| compound | case | method | remark | ¹⁷O quadrupolar coupling constant C_Q [MHz] |
|---|---|---|---|---|
| amorphous In-Zn mixed oxide with a molar In-to-Zn ratio of 5:1 | O atom (bonded to 4 In; to 3 In without the defect; 2.74 Å from the defect) at interstitial H (charge -1; as H on metal; nearest metals In at 1.8 Å, Zn at 1.9 Å, In at 2.8 Å, Zn at 2.9 Å and In at 2.9 Å) | LAK on r²SCAN geometries | such values missed their lab check; a learned potential made the glass; usually not the lowest form at this charge | 1.13 |